DFT results

| formula | space group | case | theory | result |
|---|---|---|---|---|
| Ta-Al compound TaAl3 | I4/mmm, no. 139 | D0₂₂ lattice under equibiaxial tension in (110), out-of-plane stress relaxed | r2SCAN meta-GGA | true stress averaged over the two in-plane directions at ε_biax = 0.8% 2.82 GPa; true stress averaged over the two in-plane directions at ε_biax = 2% 6.63 GPa; true stress averaged over the two in-plane directions at ε_biax = 4% 12.0 GPa; true stress averaged over the two in-plane directions at ε_biax = 6% 16.3 GPa; true stress averaged over the two in-plane directions at ε_biax = 8% 19.6 GPa; true stress averaged over the two in-plane directions at ε_biax = 10% 22.0 GPa |
| PtAl2 | Fm-3m | fluorite-type structure, in biaxial tension in (111), equal strains in the plane, free along its normal | r2SCAN meta-GGA | true stress averaged over the two in-plane directions at ε_biax = 0.8% 1.62 GPa; true stress averaged over the two in-plane directions at ε_biax = 2% 3.96 GPa; true stress averaged over the two in-plane directions at ε_biax = 4% 8.01 GPa; true stress averaged over the two in-plane directions at ε_biax = 6% 11.7 GPa |